Calculated properties

GaPdYb (space group Pnma, orthorhombic) by DFT (r2SCAN) => real part ε1 of the complex permittivity for 633 nm light -6.4, ε2 at 633 nm 14
Nb3VB7 (space group Cmcm) by DFT (r2SCAN) (remark: metallic, and in good metals electrons carry most of the heat) => bulk modulus divided by modulus of rigidity 1.32, P-wave velocity VP 9.32 km s⁻¹, speed of sound (transverse waves) 5.72 km s⁻¹, average sound velocity 6.32 km s⁻¹, Debye characteristic temperature 893 K, minimum lattice thermal conductivity κ_min 2.6 W/mK
Bi4V2O11 (space group P-1) by DFT (r2SCAN) => Bader volume averaged over Bi sites 18.3 Å3, Bader volume averaged over V sites 7.4 Å3, Bader volume averaged over O sites 14.7 Å3
Ti2HfC3 (space group P-3m1, trigonal) by DFT (r2SCAN) => nearest-neighbour bond length d(Ti–C) 2.19 Å, nearest-neighbour bond length d(Hf–C) 2.27 Å
Ag3Sc3AlSe8 (space group R-3m) by DFT (r2SCAN) => formation enthalpy -1.13 eV/atom
CrTiB2 (space group Amm2, orthorhombic) by DFT (r2SCAN) => mean Bader charge on titanium atoms 1.45 e, mean Bader charge on chromium atoms 0.60 e, mean Bader charge on boron atoms -1.02 e
Sn2Cu2Mg2La (space group R-3m, rhombohedral) by DFT (r2SCAN) => worst-axis ρ0λ 32.9 ×10⁻¹⁶ Ω m²
NpNa4O5 (space group I4/m, tetragonal) by r2SCAN+U => Bader volume averaged over Na sites 8.1 Å3, Bader volume averaged over Np sites 14.4 Å3, Bader volume averaged over O sites 16.4 Å3